- clean W(110), reaction [C4H9S]* + HfCp(OMe)3 → OMe* + [C4H9S]Hf(C5H5)(OMe)2 (HfCp(OMe)3 = (cyclopentadienyl)trimethoxohafnium) at a full inhibitor layer of butanethiol (bound by BuSH → C4H9S* + ½ H2; 6.1 per nm²), less one molecule per cell,, 1.48 nm² surface unit cell: optB88-vdW//r2SCAN+rVV10 (remark: not checked against measurements; from a constrained structure, not a true saddle; the reference layer relaxed to a lower form) transition-state energy relative to the separated reactants 2.98 eV, surface reaction barrier starting from the adsorbed state 3.94 eV
- (-111) facet of monoclinic HfO₂ bearing 2.3 terminal and 2.3 bridging hydroxyl (OH) groups per square nanometer, reaction MoO2Cl2 → MoO2Cl* + Cl* at a full inhibitor layer of (dimethylamino)trimethylsilane (bound by SiMe3(NMe2) + H* → SiC3H9* + C2H7N; 3.1 per nm²), 1.31 nm² surface unit cell: optB88-vdW//r2SCAN+rVV10 (remark: not checked against measurements; the top may be a constrained point on the way into the layer; the top of the way in, as none of the reaction's own was located) transition-state energy relative to the separated reactants 0.39 eV
- bare TiN(100), reaction LaCp3 → C15H14La* + H* (by C-H scission, on the surface's metal atoms; LaCp3 = tris(cyclopentadienyl)lanthanum) at a full inhibitor layer of aniline (bound by aniline → C6H6N* + ½ H2; 4.5 per nm²), less one molecule per cell,, 1.78 nm² cell: r2SCAN+rVV10 (remark: not checked against measurements) transition-state energy relative to the separated reactants 0.07 eV, surface reaction barrier starting from the adsorbed state 1.03 eV, change in transition-state energy due to the inhibitor (inhibited − uninhibited, most favorable site on each) 0.20 eV
- bare Ru(0001), reaction [C4H10O3Si]H* + RuO4 → [C4H10O3Si]ORuO2(OH)* at a full inhibitor layer of butyltrihydroxysilane (bound by Si(nBu)(OH)3 → SiC4H11O3* + ½ H2; 5.1 per nm²), 1.57 nm² cell: optB88-vdW//r2SCAN+rVV10 (remark: not checked against measurements) transition-state energy relative to the separated reactants 0.54 eV, reaction energy before product desorption, relative to the separated reactants -1.48 eV